Simulation summary

When As<sub>5</sub>P<sub>3</sub> (P3m1) (uniaxial ε_[11-20] = +3%, ε<sub>⊥</sub> = 0) is calculated with HISS+SOC, the calculated bandgap is 0.00 eV.
We ran DD-RSH-CAM on the sodium copper iodide Na<sub>4</sub>CuI<sub>5</sub> (Immm) and found that its calculated bandgap is 4.81 eV.
We ran HSE06 on PtAg3 (Pm-3m) (at 4 GPa) and found that its calculated bandgap is 0.00 eV.
When the V-Nb-Mn compound VNb<sub>2</sub>Mn<sub>3</sub> (P4/mmm) (keeping the TaNb<sub>2</sub>Mn<sub>3</sub> lattice) is calculated with r2SCAN+SOC, the calculated bandgap is 0.00 eV.
We ran HSE06 on Pb<sub>3</sub>SnS<sub>2</sub>Se<sub>2</sub> (Cmmm) (pressure: 6 GPa) and found that its calculated bandgap is 0.00 eV.
We ran r2SCAN on the cesium beryllium antimonide Cs<sub>4</sub>BeSb<sub>2</sub> (R-3m) (keeping the Cs<sub>4</sub>BeAs<sub>2</sub> lattice) and found that its calculated bandgap is 1.81 eV.
We ran HSE06 on BeZn<sub>4</sub>Se<sub>4</sub>Te (Imm2) and found that its calculated bandgap is 2.31 eV.
When the Ti-Ir-Al compound Ti<sub>5</sub>Ir<sub>4</sub>Al (P4/mmm) is calculated with PBEsol, the calculated bandgap is 0.00 eV.
We ran HSE06 on BaCu<sub>2</sub>SiSe<sub>2</sub>Te<sub>2</sub> (C2) and found that its calculated bandgap is 1.86 eV.
When dimanganese arsenide (Mn<sub>2</sub>As) (P4/nmm) (keeping the Mn<sub>2</sub>Sb lattice) is calculated with HSE06, the calculated bandgap is 0.00 eV.
When half-Heusler TiPtGe (F-43m) is calculated with DSH, the calculated bandgap is 1.35 eV.
When CaRhGe3 (I4mm) is calculated with PBEsol, the calculated bandgap is 0.00 eV.